Simulation summary

Q: What does DFT (r2SCAN) give for Hf migration by the interstitial mechanism in BAs (space group F-43m) (zinc-blende, charge +2)?
A: The 3D migration energy barrier Em is 2.40 eV.

Q: What does r2SCAN with HSE06 band edges give for interstitial oxygen in HfOS (space group P2_13, No. 198) (defect formation energy minimized over growth conditions)?
A: The formation energy for EF in the middle of the band gap is 2.93 eV.

Q: What does DFT (r2SCAN) give for rocksalt HoSe (space group Fm-3m, No. 225)?
A: The E_form is -1.99 eV atom⁻¹.

Task: estimate the DFT (r2SCAN) result for YP3O9 (space group P2_1/m, No. 11).
Answer: energy above hull (E_hull) 0.0 meV atom⁻¹, cohesive energy 5.80 eV atom⁻¹ and volumetric mass density 2.88 g/cc